DFT results

## orthorhombic Mo2RhNi (space group Pmmm)
r2SCAN results
heat of formation: -0.07 eV atom⁻¹

## tetragonal Sc4ZrC4 (space group I4/m)
r2SCAN results
heat of formation: -0.61 eV atom⁻¹

## tetragonal Co2AuCu (space group P4/mmm)
r2SCAN results
computed E_gap: 0.00 eV

## orthorhombic Sc2InGaN4 (space group Amm2), uniaxial strain ∥ [100]: -1.2%
PBE0 results
computed smallest direct gap: 3.820 eV

## orthorhombic Ta6Te3S (space group Amm2), uniaxial strain ∥ [010]: -1%
MGGAC results
density of states N(E) averaged over approximately E_F ± 0.2 eV: 0.565 states/eV per atom

## trigonal Pb2SiGe3 (space group P3m1)
HSE03 results
lowest zone-centre optic mode frequency (negative when imaginary): 30.98 cm⁻¹

## tetragonal Ca4BiTe2Br (space group I4/mmm)
PBEsol+D3 results
remark: without LO-TO splitting
highest phonon wavenumber at q = 0 (without LO–TO splitting): 191 cm⁻¹

## Ti2SnS5Se (space group P3m1)
PBEsol+DMFT results
largest long-lived d-shell local moment in the paramagnetic state: 0.000 μ_B
max. d-shell μ_inst: 1.451 μ_B
quasi-particle mass in units of the bare band mass: 1.032